Computed values

Calculations on an O atom (neighbours Ga at 2.00 Å (which has 5 O), Zn at 2.03 Å (5 O), Zn at 2.08 Å (4 O), In at 2.10 Å (4 O); 2.91 Å from the defect) at an O vacancy (charge +2; the missing O was bonded to 1 In, 1 Ga and 1 Zn; nearest metals In at 2.6 Å, Zn at 2.9 Å and Zn at 3.4 Å) in low-density a-InGaZnO4 model with ρ = 5.24 g·cm⁻³ with HSE06 on r2SCAN geometries (remark: such values missed their lab check; a learned potential made the glass; includes a lasting rearrangement of the glass) yield an oxygen-17 quadrupolar coupling C_Q of -2.46 MHz and a quadrupole asymmetry parameter η of 0.53.